First-principles data

crystal, symmetry, case, functional, remark, result
ordered PtS₀.₅SeTe₀.₅, "Pm, monoclinic", "Bi_Se (site 1 of 2), 25% Bi", optB88-vdW, -, density of states N(E) averaged over approximately EF ± 0.4 eV 0.285 states/eV per atom
Cs2PdF6, Fm-3m, "(110) surface, 12.6 Å film", PBE, doubtful: it includes the strain energy of another functional's geometry, γ_surf 0.2 J m⁻²
Al2 Ga1 Sc1 Se6, "R3, rhombohedral", "Ga_Al× (site 1 of 2), 40-atom cell, from the pure elements", LDA, doubtful: it includes the strain energy of another functional's geometry, E_f 1.0 eV
B2 P1 Sb1(112̄0) surface, "P3m1, trigonal", 5.2 Å film, PBEsol, -, work function Φ 5.4 eV
Co2ZrSi2, I4/mmm, "(100) surface, 9.3 Å film", PBEsol, -, computed energy band gap 0.0 eV
Bi2Sb2SeTe5, Pm, "sheet, 3 layers", LDA, -, ionisation energy 5.1 eV
Al1 Ga2 Sb3, "P3m1, trigonal", -, PBE, -, lattice parameter a 4.400 angstrom; lattice parameter c 10.77 angstrom; ρ_calc 4.891 g/cm³; mean nearest-neighbour (NN) spacing 2.691 angstrom; min. internuclear distance 2.687 angstrom
tetragonal HfO₂, -, "Nb_Hf, under -2% of biaxial strain in the (001) plane, 1 in 8", PBEsol, -, net spin magnetization integrated over the cell 1 μB